With ωB97M-V//ωB97X-D3(BJ), we obtain for gaseous WCl4 (name: tungsten tetrachloride) a 2S+1 (ground state) of 3.
Calculations on the asymmetric 27.8° grain boundary (2 -8 7)/(-10 4 1) (Σ13) in fluorite CoSi2 with LAK + Landauer transport (remark: the same calculation in r2SCAN missed its lab check on pure metals' clean boundaries; a lower structure may exist; a form of nearly equal energy has another resistance) yield an area-specific resistance of 2.14 fΩ m², a mean reflection coefficient for electrons arriving from the (2 $\bar{8}$ 7) grain of 63.2 %, a mean reflection coefficient for electrons arriving from the ($\bar{1}$0 4 1) grain of 62.9 % and a ballistic Landauer conductance per unit area of 0.2942 ×10¹⁵ S/m².
Calculations on the reactant-side complex in the gas-phase protolytic ligand exchange Al(CH3)2Cl + (CH3)2NNH2 → Al(CH3N(CH3)NH)(CH3)2 + HCl (singlet) with ωB97X-D3(BJ) yield a r(Al–Cl) of the scissile bond of 2.18 angstrom, an Al-Cl MBO (bond broken on reaction) of 0.95, a r(H–N) of the scissile bond of 1.02 angstrom, a H-N MBO (bond broken on reaction) of 0.97, an Al–N distance (bond formed in the reaction) of 2.06 angstrom and an aluminum-nitrogen bond order from Mayer analysis for the bond that the reaction forms of 0.52.
With ωB97M-V//ωB97X-D3(BJ), we obtain for the gas-phase dissociation SiCpMe2⁺ → SiCpMe + CH3⁺ (remark: not checked against measurements) an energy of dissociation at 0 K of 6.39 eV.